diffusion of the pair of substitutional S and a vacancy on Ni sites along the Σ3 (111)[1-10] symmetric tilt grain boundary in CsCl-type NiAl / RPBE (remark: not checked against measurements) / E_seg relative to the same defect in bulk NiAl (negative = bound): -1.52 eV